Formula; Space group; Functional; Formation energy from the elements [eV atom⁻¹]
Nb2In7C; R-3m, rhombohedral; r2SCAN; -0.17